DFT results

| formula | case | functional | Sc-centred 3d character of the orbital holding the additional electron in the structurally relaxed anion [%] | Sc-centred 4s character of the orbital holding the additional electron in the structurally relaxed anion [%] | residual weight of the relaxed anion's extra-electron orbital after projecting out the occupied free-atom shells [%] | r_rms (added-electron orbital, anion at its optimized geometry) [angstrom] |
|---|---|---|---|---|---|---|
| gaseous ScCl2(NHtBu) | name: (tert-butylamido)dichloroscandium | ωB97M-V//ωB97X-D3(BJ) | 57 | 28 | 15 | 1.7 |